Within HSE06 on r²SCAN geometries, an O atom (neighbours Ga at 1.86 Å (which has 4 O), Ga at 1.91 Å (3 O), In at 2.13 Å (5 O); 2.89 Å from the defect) at an O vacancy holding one H (charge 0; as H on metal; the missing O was bonded to 1 In, 2 Ga and 1 Zn; nearest metals Ga at 1.8 Å, Ga at 2.2 Å, In at 2.4 Å, Zn at 2.9 Å and Ga at 3.6 Å) in amorphous InGaZnO_x (In/Ga/Zn molar ratio 2/3/1) (remark: a learned potential made the glass; it may ionize in a larger cell; this form is never the stable one in HSE06) is found to have a s contribution to the local spin moment in the PAW sphere of 0.009 electrons and a p-projected spin density integrated over the atomic PAW sphere of 0.056 electrons. Within r2SCAN, an O atom (neighbours Ga at 1.86 Å (which has 4 O), Ga at 1.87 Å (3 O), Ga at 1.94 Å (4 O); 3.0 Å from the defect) at an O vacancy with two H 3.0 Å away (charge +1; as H2; the missing O was bonded to 1 Ga and 2 Zn; the metals nearest to the vacant site are Ga at 1.8 Å, Zn at 2.6 Å, Zn at 2.8 Å, In at 3.1 Å and Ga at 3.7 Å) in amorphous InGaZnO4 of low density (4.75 g/cm³) (remark: a learned potential made the glass; the structure isn't a minimum in HSE06; this form is never the stable one in HSE06) is found to have a s contribution to the local spin moment in the PAW sphere of 0.005 electrons and a p-projected spin density integrated over the atomic PAW sphere of 0.054 electrons. Within r2SCAN, an O atom (neighbours Ga at 1.85 Å (which has 4 O), Ga at 1.88 Å (3 O), Ga at 1.90 Å (5 O); 2.54 Å from the defect) at an O vacancy holding one H (charge 0; as H on metal; the missing O was bonded to 4 Ga; nearest metals Ga at 1.9 Å, Ga at 2.1 Å, Ga at 2.5 Å, Ga at 2.5 Å and Ga at 2.6 Å) in amorphous In-Ga oxide (In:Ga = 1:5) (remark: a learned potential made the glass; it may ionize in a larger cell; this form is never the stable one in HSE06) is found to have a s contribution to the local spin moment in the PAW sphere of 0.009 electrons and a p-projected spin density integrated over the atomic PAW sphere of 0.035 electrons. An In atom (neighbours O at 2.07, 2.12, 2.17 and 2.22 Å; H at 1.94 Å; nearest metal In at 3.25 Å; 1.94 Å from the defect) at an O vacancy holding one H (charge 0; as H on metal; the missing O was bonded to 2 In, 1 Ga and 1 Zn; nearest metals Zn at 1.9 Å, Ga at 2.0 Å, In at 2.5 Å, In at 3.0 Å and In at 3.6 Å) in amorphous In-Ga-Zn oxide (In:Ga:Zn = 3:2:1) was studied in HSE06 on r²SCAN geometries (remark: a learned potential made the glass; it may ionize in a larger cell; this form is never the stable one in HSE06), where its s contribution to the local spin moment in the PAW sphere equals 0.019 electrons, its p-projected spin density integrated over the atomic PAW sphere equals 0.015 electrons and its d-orbital spin population in the atom's PAW sphere equals 0.004 electrons. A Ga atom (neighbours O at 1.87, 1.88 and 1.90 Å; nearest metal Ga at 2.99 Å; 3.79 Å from the defect) with the most spin in its sphere at an O vacancy holding one H (charge 0; as H on metal; the missing O was bonded to 3 Ga; nearest metals Ga at 2.0 Å, Ga at 2.1 Å, Ga at 2.1 Å, Ga at 3.0 Å and Ga at 3.2 Å) in amorphous-phase Ga2O3 was studied in HSE06 on r²SCAN geometries (remark: a learned potential made the glass; this form is never the stable one in HSE06), where its s contribution to the local spin moment in the PAW sphere equals 0.182 electrons, its p-projected spin density integrated over the atomic PAW sphere equals 0.128 electrons and its d-orbital spin population in the atom's PAW sphere equals 0.006 electrons.